Computed values

pristine TiN(100), reaction MoCl5 → MoCl4* + Cl* at a full inhibitor layer of phenylphosphonic acid (bound by PhPO3H2 → PC6H6O3* + ½ H2; 4.5 per nm²), surface cell area 1.78 nm², p = 10 Pa by transition-state theory on optB88-vdW//r2SCAN+rVV10 (remark: not checked against measurements; each molecule is taken to wait as the bound ion; from a constrained structure, not a true saddle; the adsorbed precursor is ionized, so this holds only at about one per cell; the top may be a constrained point on the way into the layer; with estimated vibrations) => Arrhenius activation energy of the reaction from the adsorbed state (400 °C) 1.71 eV, log10 of the rate constant of the reaction from the adsorbed state in s⁻¹ (400 °C) -1.6, log10 of the forward rate per site in s⁻¹, ignoring the reverse reaction (400 °C) -2.5
amorphous HfO2 with 6.7 OH per nm², reaction O-H* + Hf(NMe2)4 → O-Hf(NMe2)3* + HNMe2 (Hf(NMe2)4 = tetrakis(dimethylamido)hafnium) at a full inhibitor layer of FC6H4NH2 (bound by FC6H4NH2 + OH* → C6H5NF* + H2O; 3.3 per nm²), less one molecule per cell,, 1.19 nm² cell, gas at 10 Pa by transition-state theory on r2SCAN+rVV10 (remark: not checked against measurements; one patch of a glass that a learned potential made; with estimated vibrations) => Arrhenius activation energy of the reaction from the adsorbed state (250 °C) 0.60 eV, log10 of the prefactor of the reaction from the adsorbed state in s⁻¹ (250 °C) 9.1, log10 of the rate constant of the reaction from the adsorbed state in s⁻¹ (250 °C) 3.3, log10 of the reverse rate constant in s⁻¹ (250 °C) 6.1, log10 of the reaction probability per collision (250 °C) -5.4
bare Cu(111) slab, reaction Ru(EtCp)(dmpd) → C14H19Ru* + H* (by C-H scission; Ru(EtCp)(dmpd) = (2,4-dimethylpentadienyl)(ethylcyclopentadienyl)ruthenium) at a full inhibitor layer of acetylacetone (enol) (bound by Hacac → C5H7O2* + ½ H2; 2.7 per nm²), surface cell area 1.48 nm², p = 10 Pa by transition-state theory on rev-vdW-DF2//r2SCAN+rVV10 (remark: not checked against measurements; an unconfirmed saddle; the inhibitors move aside, over an unknown barrier; with estimated vibrations) => Arrhenius activation energy of the reaction from the adsorbed state (250 °C) 2.19 eV, log10 of the rate constant of the reaction from the adsorbed state in s⁻¹ (250 °C) -7.0, log10 of the reverse rate constant in s⁻¹ (250 °C) 6.6, log10 of the reaction probability per collision (250 °C) -21.6
(0001) facet of hexagonal La2O3 bearing 10.0 hydroxyl (OH) groups per square nanometer, reaction [C6H6N]* + MoO2Cl2 → Cl* + [C6H6N]MoO2Cl at a full inhibitor layer of aniline (bound by aniline + OH* → C6H6N* + H2O; 3.3 per nm²), less one molecule per cell,, surface cell area 1.20 nm², p = 10 Pa by transition-state theory on rev-vdW-DF2//r2SCAN+rVV10 (remark: not checked against measurements; from a constrained structure, not a true saddle; the products lie above the transition state; the slab has a lower form; the surface has many forms, and lower ones may exist; with estimated vibrations) => Arrhenius activation energy of the reaction from the adsorbed state (400 °C) 0.29 eV, log10 of the rate constant of the reaction from the adsorbed state in s⁻¹ (400 °C) 11.0, log10 of the reaction probability per collision (400 °C) 0.0